{"compound": "ordered Ta₀.₅Nb₀.₅P", "space_group": "P6̄m2", "method": "GGA-PBEsol", "N(E) within ~0.2 eV of EF [states/eV per atom]": 0.187}
{"compound": "AlBN₃Sc", "space_group": "P3m1", "system": "at the lattice parameters of GaAlBN₃", "method": "r²SCAN", "lowest q = 0 optical phonon frequency ν_opt (minus sign if imaginary) [cm^-1]": -87.12}